## tetragonal Mn₂AlSi(110) surface (P4/mmm), 8.1 Å film
HISS results
remark: doubtful: it includes the strain energy of another functional's geometry
surface energy: -0.1 J/m2

## HgI2 (I41/amd), sheet, 1 layer
DFT (LDA) results
hole mass (harmonic mean over directions): 0.754 m_e

## monoclinic ZnInSiN₃ (Cc)
DFT-PBEsol results
calculated band gap: 1.6 eV

## fcc nickel, neutral boron at an interstitial site, 27-atom cell, from the pure elements
MACE-MPA-0 (machine-learned potential) results
defect formation energy: 0.2 eV

## monoclinic PdBr₃ (C2/m), ultrathin sheet, 1 layer
r²SCAN+D3(BJ) results
work function: 5.9 eV

## trigonal Ba₃Sc₂ZrO₉ (P3̄m1), magnesium on the scandium site, 16.7% Mg
DFT-r2SCAN results
lattice constant a: 5.910 Å
lattice constant c: 7.257 Å
mean distance from the doped site to its 6 nearest neighbours: 2.090 Å
change in volume per atom: -0.482 %

## triclinic ScZr₄N (P1̄), neutral hydrogen at an interstitial site, 36-atom cell, from the pure elements
DFT-PBEsol results
defect formation energy: -1.0 eV

## orthorhombic CdSnSCl₂ (Cmcm)
rev-vdW-DF2 results
energy of formation: -1.0 eV/atom

## rhombohedral Mg₂Cd₃S₅(112̄0) surface (R3̄m), 7.5 Å film
HISS results
calculated smallest direct gap: 2.088 eV

## trigonal antimony tritelluride (Sb₂Te₃) (P3̄m1), ultrathin sheet, 1 layer
SCAN+rVV10 results
electron affinity: 4.3 eV

## LiCl, (110) film, about 12 Å thick, with Cu for the outermost Li
DFT (LDA) results
electron affinity: 4.3 eV

## orthorhombic FeZn₂Al₄Ga₂ (Amm2)
DFT-HSE06 results
remark: doubtful: it includes the strain energy of another functional's geometry
energy of formation: 0.1 eV/atom

## Mg3PtPd2Ga3 (P-62m)
DFT-PBEsol results
elastic constant C11: 140.6 GPa
elastic constant C12: 92.61 GPa
elastic constant C13: 102.7 GPa
elastic constant C33: 72.43 GPa
elastic constant C44: 55.99 GPa

## tetragonal CaFePN(100) surface (P4/nmm), 7.3 Å film
v2-sregTM results
remark: doubtful
work function: 3.8 eV

## tetragonal Ni₆SnTe₂(100) surface (I4mm), 3.7 Å film
PBEsol+DMFT results
calculated band gap: 0.0 eV

## Sc2Pd4ZnIn (R-3m), (10-10) surface, 6.5 Å film
DFT-HSE06 results
work function: 3.7 eV